Simulation summary

[HSE06 ΔSCF on r2SCAN+rVV10 geometries] Si₀.₅Ge₀.₅(100)-2×1 with 1 ML of H (one on every dimer atom), C atom (in C5H13AlO; bonded to 3 H and C; one of 2 alike) of reacted AlMe2(OiPr) (inserted into a surface Ge-Si bond), coverage = 0.82/nm2 (remark: not checked against measurements; one random arrangement of the alloy; other products may be lower): C 1s core-level shift (CLS) referenced to the C atom with 3 H and one C as neighbors in an isolated AlMe2(OiPr) molecule = -0.37 eV
[HSE06 ΔSCF on r2SCAN+rVV10 geometries] bare Si(100), with buckled dimers (p(2×2)), C atom (in C6H18N3Sn; bonded to 3 H and N; one of 6 alike) of reacted Sn(NMe2)4 (split into C6H18N3Sn (on Si) and C2H6N (on Si)), coverage 0.85 per nm² (remark: not checked against measurements; other products may be lower): C 1s core-electron binding energy shift (ΔCEBE) relative to C attached to 3 H and one N in gaseous Sn(N(CH3)2)4 = -0.15 eV
[r2SCAN ΔSCF on r2SCAN+rVV10 geometries] hydroxylated m-HfO₂(1̄11) slab with 2.3 singly coordinated and 2.3 bridge-bonded OH groups per nm² of surface, C atom (bonded to F and 2 C, and to Hf of the surface) of intact adsorbed hexafluorobutadiene, coverage = 0.76/nm2 (remark: not checked against measurements; a bond of the surface opens): core-level C 1s binding-energy shift (relative to C bonded to 2 C and F in gaseous C4F6) = -3.30 eV, initial-state part of the C 1s shift (relative to C bonded to 2 C and F in gaseous C4F6) = -1.66 eV, final-state (screening) part of the C 1s shift (relative to C bonded to 2 C and F in gaseous C4F6) = -1.64 eV
[r2SCAN ΔSCF on r2SCAN+rVV10 geometries] β-Si₃N₄(0001) slab terminated by 6.0 NH₂ and 6.0 NH per square nanometer of surface, C atom (in C8H10O2Ru; bonded to 2 H, C and Ru; one of 2 alike) of the adsorbed product of the step Ru(dmbd)(CO)3 → Ru(dmbd)(CO)2* + CO (dmbd = 2,3-dimethylbutadiene), coverage = 0.67/nm2 (remark: not checked against measurements; the product may have lower forms): core-level C 1s binding-energy shift (relative to C bonded to 2 H, C and Ru in gaseous Ru(dmbd)(CO)3) = -2.07 eV, initial-state part of the C 1s shift (relative to C bonded to 2 H, C and Ru in gaseous Ru(dmbd)(CO)3) = -1.20 eV, final-state (screening) part of the C 1s shift (relative to C bonded to 2 H, C and Ru in gaseous Ru(dmbd)(CO)3) = -0.87 eV
[RPBE ΔSCF on r2SCAN+rVV10 geometries] Ru(0001) with 1 ML of H in fcc sites, C atom (in C11H24HfN3, which has no bond to the surface; bonded to H, 2 C and Hf; one of 5 alike) of reacted HfCp(NMe2)3 (turned into C11H24HfN3 (with H from the slab, with no bond to the surface)), coverage = 0.99/nm2 (remark: not checked against measurements; other products may be lower; the hole is probably overscreened in this small cell; a charge-transfer final state, so the main line may lie higher): core-level C 1s binding-energy shift (relative to C bonded to H, 2 C and Hf in gaseous HfCp(NMe2)3, after adding the adsorbate-free surface's work function) = 0.69 eV
[r2SCAN ΔSCF on r2SCAN+rVV10 geometries] silanol-terminated SiO₂ (α-cristobalite, (101) face) with 4.9 single ≡Si–OH sites per nm², C atom (in C3H7Cl2Si; bonded to 2 H and 2 C) of the adsorbed product of the step O-H* + Si(nPr)Cl3 → O-Si(nPr)Cl2* + HCl, coverage = 0.61/nm2 (remark: not checked against measurements; the product may have lower forms): core-level C 1s binding-energy shift (relative to C bonded to 2 H and 2 C in gaseous Si(nPr)Cl3) = -0.60 eV, initial-state part of the C 1s shift (relative to C bonded to 2 H and 2 C in gaseous Si(nPr)Cl3) = 0.10 eV, final-state (screening) part of the C 1s shift (relative to C bonded to 2 H and 2 C in gaseous Si(nPr)Cl3) = -0.70 eV
[r2SCAN ΔSCF on HSE06 geometries] nitrided SiO2 on 4H-SiC(11-20), C atom (bonded to 1 H at 1.08 Å and 3 Si at 1.86 to 1.87 Å; bonded to the added H; 3.9 Å into the 4H-SiC from the interface) at a Si vacancy with added 4 H (charge 0; 1.9 Å into the 4H-SiC from the interface) in a stack (remark: atoms' shifts narrowly missed their lab check; one small model of the interface): C 1s binding energy shift with respect to the same atom without the defect = 0.03 eV
[PBEsol ΔSCF on r2SCAN+rVV10 geometries] adsorbate-free Al(111), C atom (bonded to 3 H and N; one of 8 alike) of intact adsorbed Hf(NMe2)4, coverage = 0.91/nm2 (remark: not checked against measurements; the hole is probably overscreened in this small cell): ΔBE(C 1s) vs. C bonded to 3 H and N in Hf(NMe2)4(g) after adding Φ of the adsorbate-free surface = -1.11 eV
[PBEsol ΔSCF on r2SCAN+rVV10 geometries] RuAl(110) (clean surface), C atom (in C2H5Ga; bonded to 3 H and C) of reacted GaEt3 (split into C2H5Ga (on Al and Ru) and 2 × C2H5 (on Ru)), coverage = 1.00/nm2 (remark: not checked against measurements; other products may be lower; the hole is probably overscreened in this small cell; a charge-transfer final state, so the main line may lie higher): C 1s core-electron binding energy shift (ΔCEBE) from C bonded to 3 H and C in an isolated GaEt3 molecule, with the adsorbate-free slab's work function added = -0.51 eV
[PBEsol ΔSCF on r2SCAN+rVV10 geometries] adsorbate-free Ir(111), C atom (in C10H8Ru; bonded to H, 2 C and Ru; C-C 1.42 to 1.45 Å, C-Ru 2.21 Å; one of 4 alike) of reacted RuCp2 (split into C10H8Ru (on Ir) and 2 × H (on Ir)), coverage = 0.98/nm2 (remark: not checked against measurements; other products may be lower): binding-energy shift ΔE_B of the C 1s level from that of C bound to H, 2 C and Ru in gaseous Cp2Ru after addition of the adsorbate-free surface's work function φ = -0.09 eV
[r2SCAN ΔSCF] m-zirconium oxide, C_{O}-Hᵢ associate, charge +1, on the O site with 3 Zr at 2.05 to 2.16 Å, atom: C with 1 H at 1.09 Å, 1 O at 1.50 Å and 3 Zr at 2.20 to 2.83 Å, part of the defect (remark: such values missed their lab check; less sure, as charge may have moved towards the hole): C 1s BE shift referenced to the C_i defect with charge +4 = -8.51 eV, final-state screening term in ΔE_B(C 1s) relative to C_i(q = +4) = -1.01 eV
[PBEsol ΔSCF on r2SCAN+rVV10 geometries] amorphous Al2O3 with 7.2 F per nm², C atom (in C2H6Ga; bonded to 3 H and Ga; one of 2 alike) of reacted GaMe3 (split into C2H6Ga (on F) and CH3 (on Al)), coverage 0.90 per nm² (remark: not checked against measurements; one small patch, and a learned potential made the glass; the surface is metastable, as it has a lower form; other products may be lower): ΔE_B(C 1s) relative to gas-phase TMGa (C bound to 3 H and Ga) = 1.26 eV
[HSE06 ΔSCF on r2SCAN+rVV10 geometries] amorphous InGaZnO₄ with 6.9 OH groups/nm², C atom (bonded to 3 H and Si; one of 3 alike) of intact adsorbed SiMe3Cl, coverage = 0.86/nm2 (remark: not checked against measurements; one small patch, and a learned potential made the glass; the surface is metastable, as it has a lower form; partly dissociated, with a bond stretched by over 18%; at best metastable, as a reacted form is lower): C 1s XPS chemical shift vs. C bonded to 3 H and one Si in gas-phase TMCS = -1.35 eV
[RPBE ΔSCF on r2SCAN+rVV10 geometries] NiAl(110) (clean surface), C atom (bonded to 2 H and 2 C; one of 2 alike) of intact adsorbed BuSH, coverage = 1.08/nm2 (remark: not checked against measurements; the hole is probably overscreened in this small cell): core-level C 1s binding-energy shift (relative to C bonded to 2 H and 2 C in gaseous BuSH, 1.52 and 1.53 Å from its heavy neighbours, after adding the adsorbate-free surface's work function) = -0.84 eV
[r2SCAN ΔSCF on r2SCAN+rVV10 geometries] clean wz-ZnO(101̄0) surface, C atom (in C9H24HfN3; bonded to 2 H, N and C; one of 3 alike) of the adsorbed product of the step Hf(NEtMe)4 → Hf(NEtMe)3* + NEtMe*, coverage = 0.75/nm2 (remark: not checked against measurements; the product may have lower forms): ΔBE(C 1s) vs. gas-phase TEMAHf (reference C bonded to 2 H, N and C) = -0.03 eV, initial-state part of the C 1s shift (relative to C bonded to 2 H, N and C in gaseous Hf(NEtMe)4) = 1.06 eV, final-state (screening) part of the C 1s shift (relative to C bonded to 2 H, N and C in gaseous Hf(NEtMe)4) = -1.09 eV
[PBEsol ΔSCF on r2SCAN+rVV10 geometries] bare NiSi(010), in the setting Pnma, whose b is the shortest axis, C atom (bonded to 3 H and C) of intact adsorbed Pt(MeCp)Me3, coverage 0.89 per nm² (remark: not checked against measurements; the thin slab distorts; the surface is metastable, as it has a lower form; partly dissociated, with a bond stretched by over 18%; at best metastable, as a reacted form is lower; a charge-transfer final state, so the main line may lie higher): core-level C 1s binding-energy shift (relative to C bonded to 3 H and C in gaseous Pt(MeCp)Me3, after adding the adsorbate-free surface's work function) = -0.87 eV